DFT results

- Mg3V2Se8 (space group R-3m, rhombohedral): WC computed smallest direct gap 0.393 eV
- LiCaBN2 (space group I-4m2, tetragonal): HSE computed smallest direct gap 3.875 eV, polycrystalline shear modulus in the Voigt-Reuss-Hill approximation 13.97 GPa, VRH-averaged elastic modulus E 39.11 GPa, c11 78.44 GPa, c12 62.81 GPa, c13 49.89 GPa